Calculated properties

We ran DD-r²SCANH on SO3 in #14 and found that its calculated band gap is 10.2 eV.
We ran r²SCAN on kesterite-type SnMgCu2Se4 and found that its EPC constant λ at a p-type doping level of 0.05 holes/atom (r2SCAN) is 0.135, its logarithmic average frequency of the Eliashberg function α²F(ω) from r2SCAN with 0.05 doped holes per atom is 10.0 meV, its r2SCAN superconducting transition temperature from anisotropic theory with 0.05 holes per atom is 0.0 K and its r2SCAN Tc for p-type doping of 0.05 holes per atom is 0.0 K.
When GaInSe3 in #169 is calculated with G0W0@r²SCAN, the onset of fast impact ionization (II) by conduction electrons in one-shot GW is 5.77 eV, the calculated G₀W₀ bandgap Eg entering the impact ionisation rates is 2.61 eV, the onset of fast hole impact ionization (II) in one-shot GW is 3.8 eV and the G0W0 electron lifetime at 15 eV above the CBM is 0.58 fs.
We ran Boltzmann transport at a constant relaxation time (r²SCAN's bands fitted to HSE06's, with spin-orbit coupling) on ordered ZnSe0.75S0.25 in #215 (temperature: 600, bands: hse06, doping: 19) and found that its CRTA Seebeck coefficient α at 600 K for 10¹⁹ cm⁻³ electron doping is -163 μV/K, its electron inertial (conductivity) effective mass at 600 K for n = 10¹⁹ cm⁻³ is 0.18 m0, its n-type complexity factor Nv*K* at 600 K and n = 10¹⁹ cm⁻³ is 0.9, its peak thermoelectric power factor (PF) for electrons at 600 K with a constant relaxation time of 10 fs is 4.3 μW/(cm K²), its maximum n-type power factor along the best axis at 600 K (τ = 10 fs) is 4.3 μW/(cm K²) and its best-to-worst-axis S²σ ratio at 600 K, at the electron concentration that maximises the best-axis S²σ is 1.0.
When AlSO4F in #2 is calculated with r²SCAN+rVV10, the magnetization M is 0.0 μB per atom.
When GaMgCuTe3 in #8 is calculated with r²SCAN+rVV10, the magnetization M is 0.0 μB per atom.
When ZrCeSrBaO6 in #2 is calculated with r²SCAN, the K0 is 137 GPa.
We ran r²SCAN on the (100) surface of Ga2Ca3Ge2SiO12 in #142 (remark: may be polar) and found that its surface energy γ is 1.5 J/m^2.